We ran r2SCAN meta-GGA on Mg4Pt2Au in R-3m and found that its energy width ΔE of the hyperbolic window is 0.00 eV and its average imaginary part of the interband relative permittivity (800–2500 nm) is 36.

We ran r2SCAN meta-GGA on Sc4Mg3Co in P4/mmm, No. 123 and found that its energy width ΔE of the hyperbolic window is 0.00 eV and its average imaginary part of the interband relative permittivity (800–2500 nm) is 32.

We ran r2SCAN meta-GGA on Mg2PdCu in P4/mmm, No. 123 and found that its energy width ΔE of the hyperbolic window is 0.00 eV and its average imaginary part of the interband relative permittivity (800–2500 nm) is 21.

When BaCu3Ga2 in Cmcm is calculated with r2SCAN meta-GGA, the energy width ΔE of the hyperbolic window is 0.00 eV and the average imaginary part of the interband relative permittivity (800–2500 nm) is 41.

We ran r2SCAN meta-GGA on MgInSn4 in C2/m and found that its energy width ΔE of the hyperbolic window is 0.00 eV and its average imaginary part of the interband relative permittivity (800–2500 nm) is 70.

We ran r2SCAN+rVV10 on CsYAuTe3 in Cmcm and found that its energy width ΔE of the hyperbolic window is 0.54 eV and its average imaginary part of the interband relative permittivity (800–2500 nm) is 6.3.

We ran r2SCAN meta-GGA on SrIrAl4 in Cmcm, No. 63 and found that its energy width ΔE of the hyperbolic window is 0.00 eV and its average imaginary part of the interband relative permittivity (800–2500 nm) is 45.

We ran r2SCAN meta-GGA on Zr5NbRh4 in P4/mmm and found that its energy width ΔE of the hyperbolic window is 0.00 eV and its average imaginary part of the interband relative permittivity (800–2500 nm) is 47.

When Ta4W3Pt in Pmmm, No. 47 is calculated with r2SCAN meta-GGA, the energy width ΔE of the hyperbolic window is 0.00 eV and the average imaginary part of the interband relative permittivity (800–2500 nm) is 51.

When NiBi3 in Pnma, No. 62 is calculated with r2SCAN+rVV10, the energy width ΔE of the hyperbolic window is 0.00 eV and the average imaginary part of the interband relative permittivity (800–2500 nm) is 50.

We ran r2SCAN meta-GGA on NbPd5As in P4/mmm and found that its energy width ΔE of the hyperbolic window is 0.00 eV and its average imaginary part of the interband relative permittivity (800–2500 nm) is 36.

We ran r2SCAN meta-GGA on Ti2O in Cmcm and found that its energy width ΔE of the hyperbolic window is 0.00 eV and its average imaginary part of the interband relative permittivity (800–2500 nm) is 33.

When YMg4Al2 in Cmmm, No. 65 is calculated with r2SCAN meta-GGA, the energy width ΔE of the hyperbolic window is 0.00 eV and the average imaginary part of the interband relative permittivity (800–2500 nm) is 38.

When BaSrCa2Rh in P4/mmm, No. 123 is calculated with r2SCAN meta-GGA, the energy width ΔE of the hyperbolic window is 0.00 eV and the average imaginary part of the interband relative permittivity (800–2500 nm) is 21.

When Pd2TaAl in P4/mmm is calculated with r2SCAN meta-GGA, the energy width ΔE of the hyperbolic window is 0.00 eV and the average imaginary part of the interband relative permittivity (800–2500 nm) is 27.

We ran r2SCAN meta-GGA on BaCu3Zn9 in C2/m and found that its energy width ΔE of the hyperbolic window is 0.00 eV and its average imaginary part of the interband relative permittivity (800–2500 nm) is 57.

When TbCuSi in P63/mmc is calculated with r2SCAN meta-GGA, the energy width ΔE of the hyperbolic window is 0.18 eV and the average imaginary part of the interband relative permittivity (800–2500 nm) is 31.

When SrPdBi2 in Cmcm is calculated with r2SCAN+rVV10, the energy width ΔE of the hyperbolic window is 0.00 eV and the average imaginary part of the interband relative permittivity (800–2500 nm) is 30.

We ran r2SCAN meta-GGA on NiAuSb4 in P21/c and found that its energy width ΔE of the hyperbolic window is 0.00 eV and its average imaginary part of the interband relative permittivity (800–2500 nm) is 39.

We ran r2SCAN meta-GGA on MgIn6Sn in P4/mmm, No. 123 and found that its energy width ΔE of the hyperbolic window is 0.00 eV and its average imaginary part of the interband relative permittivity (800–2500 nm) is 82.

When La3Pt2In3 in P-62m, No. 189 is calculated with r2SCAN meta-GGA, the energy width ΔE of the hyperbolic window is 0.00 eV and the average imaginary part of the interband relative permittivity (800–2500 nm) is 43.

We ran r2SCAN meta-GGA on Ta6Mo5Pd in Immm, No. 71 and found that its energy width ΔE of the hyperbolic window is 0.00 eV and its average imaginary part of the interband relative permittivity (800–2500 nm) is 58.

We ran r2SCAN meta-GGA on VCo2Al3 in P4/mmm, No. 123 and found that its energy width ΔE of the hyperbolic window is 0.00 eV and its average imaginary part of the interband relative permittivity (800–2500 nm) is 31.

We ran r2SCAN meta-GGA on YPd3Sn2 in P6_3/mmc, No. 194 and found that its energy width ΔE of the hyperbolic window is 0.00 eV and its average imaginary part of the interband relative permittivity (800–2500 nm) is 30.